Within our DFT code (r2SCAN), GaAs-based alloy (AlAs fraction: 40%, dopant: Zn, doping level: 10^18/cm³, growth temp.: 650 °C, anion share: 0.3) (remark: an upper limit) is found to have a log10 of the compensating charge density in e/cm³ of 12.

GaP:Be ([Be] = 10^17 cm⁻³, growth temperature 850 °C, anion share 0.3) was studied in HSE (33% exact exchange) defect energies in mass action (remark: an upper limit), where its log10 of the compensating charge density in e/cm³ equals 12.

carbon-doped GaAs with a dopant concentration of 10^16.4 cm⁻³, annealed at 400 °C after growth at 600 °C, an anion share of 0.38 and a hydrogen pressure of 10^−1 bar was studied in VASP (PBEsol) (remark: an upper limit), where its log10 of the compensating charge density in e/cm³ equals 12.

C-doped MoSe2 (10^17 cm⁻³) grown at 900 °C with an anion share of 0 was studied in VASP (PBEsol with hybrid band edges) (remark: an upper limit), where its log10 of the compensating charge density in e/cm³ equals 12.

10^19.23 cm⁻³ B-doped silicon grown at a temperature of 1100 °C was studied in HSE with exchange set by host (25% Si, 33% Ge) (remark: an upper limit), where its log10 of the compensating charge density in e/cm³ equals 12.

Within VASP (PBEsol with hybrid band edges), Si, doped with 10^15.3 cm⁻³ Tl, grown at 900 °C (remark: an upper limit) is found to have a log10 of the compensating charge density in e/cm³ of 12.

Within VASP (PBEsol), 10^20.07 cm⁻³ Ga-doped germanium grown at a temperature of 800 °C (remark: an upper limit) is found to have a log10 of the compensating charge density in e/cm³ of 12.

Within our DFT code (r2SCAN), AlN grown in a hydrogen ambient (10^−1 bar, 1150 °C, anion share 1) with Mg at a doping level of 10^16.5 cm⁻³ and given a post-growth anneal at 800 °C (remark: hydrogen from H2 or its compound with the anion, whichever gives it the lower chemical potential; an upper limit) is found to have a log10 of the compensating charge density in e/cm³ of 12.